Simulation summary

With one-shot HSE06 on r2SCAN+rVV10 orbitals and geometries, we obtain for a t-HfO2 (001) slab in vacuum (P42/nmc, 6 cation layers) (indexed on a 3.6 × 3.6 × 5.2 Å cell, with 2 × (O added as a peroxide) on each face per 25 Å² cell) (remark: not checked against measurements; the bare film is only metastable; it may have no barrier to the lower form; only metastable) an energy change on O2 uptake by the bare film to form peroxide, per oxygen atom added (negative if favored) of 0.564 eV and a shift in bulk-based ionization potential from the bare-slab value (averaged over both surfaces) of 0.34 eV.

Calculations on a free-standing (110) film of 4 cation layers cut from non-polar orthorhombic (Pbcn) ZrO2 (indexed on a 5.0 × 5.6 × 5.2 Å cell, with 3 H2O taken up on each face per 39 Å² cell) with r2SCAN+rVV10 (remark: this method missed its lab check; the Pbcn crystal isn't quite a minimum; the bare film is only metastable; it may have no barrier to the lower form; only metastable) yield an average adsorption energy E_ads per H2O molecule, referenced to the clean slab (negative if favourable) of -1.603 eV.